hexagonal La2O3 (space group P-3m1), Cu on La's site, net spin 1 μB at charge +1 and 0 μB at charge 0; DFT (r2SCAN) (remark: it has rearranged away from the named sites; the same atoms are lower as another defect; the host also self-traps holes; such energies were too low in their lab check); vertical optical ionization energy, hole to the valence band, initial charge state +1 0.68 eV
alpha-quartz SiO2 (space group P3221), Hf on Si's site next to interstitial Na, net spin 0 μB at charge +1 and 1 μB at charge 0; hybrid DFT (HSE06) (remark: one charge is never the lowest (negative U); such energies were too low in their lab check); vertical optical ionization energy, electron to the conduction band, initial charge state 0 2.59 eV; Eem for hole capture at q = 0 (vertical, if radiative) 5.23 eV